Task: estimate the r2SCAN result for the Cr(Mn) defect in triclinic AsBiMnO5 (space group P-1, #2) (1 in every 4 substituted).
Answer: net spin moment of the cell 1 μB and largest spin moment on one atom 4.332 μB

Task: estimate the HLE16 result for a neutral Hf vacancy (site 2 of 2) in Hf3GeO8 (space group P2/m) (24-atom cell).
Answer: net spin moment of the cell 4.001 μB and largest spin moment on one atom 0.744 μB

Q: What does LDA+SOC give for the Ag(Ge) defect in pyrite-type GeN2 (1 in every 16 substituted)?
A: The net spin moment of the cell is 0.998 μB, the largest spin moment on one atom is 0.273 μB and the largest orbital moment on one atom, in size is 0.021 μB.

Q: What does PBEsol give for Bi substituting for Y (site 2 of 2) in Y2MnSnO6 (space group R3) (1 in 8)?
A: The net spin moment of the cell is 20 μB and the largest spin moment on one atom is 3.981 μB.

Task: estimate the WC result for H substituting for O (next to 1 Au and 2 Mn) in MnAuO3 (space group P-1) (1 in 18) (remark: not the ground state).
Answer: net spin moment of the cell 25 μB and largest spin moment on one atom 4.301 μB

Q: What does r2SCAN+D4 give for the Ba(Fr) defect in trigonal AlF6Fr2Li (space group P-3m1, #164) (1 in every 6 substituted)?
A: The net spin moment of the cell is 0.926 μB and the largest spin moment on one atom is 0.084 μB.

Q: What does r2SCAN+rVV10 give for the S(I) defect in orthorhombic ClCr2ISe2 (space group Pmm2, #25) (1 in every 4 substituted)?
A: The net spin moment of the cell is 23 μB and the largest spin moment on one atom is 3.009 μB.

Task: estimate the optB86b-vdW+U result for a vanadium substitutional on Ge in monoclinic CaGe2MnO7 (space group C2, #5) (1 in every 6 substituted).
Answer: net spin moment of the cell 9.996 μB and largest spin moment on one atom 3.815 μB

Task: estimate the LDA result for the neutral V(Sn) defect in monoclinic GeSe8Si2Sn (space group C2, #5) (periodic cell with 48 atoms).
Answer: net spin moment of the cell 2 μB and largest spin moment on one atom 0.561 μB

Task: estimate the LDA result for a neutral Tl interstitial in TlMnAlF6 (space group P312) (27-atom cell).
Answer: net spin moment of the cell 14 μB and largest spin moment on one atom 4.838 μB

Q: What does HSE06 give for Ta substituting for Pu in PuSe (space group Fm-3m) (1 in 16)?
A: The net spin moment of the cell is 84.75 μB and the largest spin moment on one atom is 5.169 μB.

Task: estimate the r2SCAN result for Ti substituting for Al in Sr3Al2As4 (space group C2/c) (1 in 8).
Answer: net spin moment of the cell 1 μB and largest spin moment on one atom 0.750 μB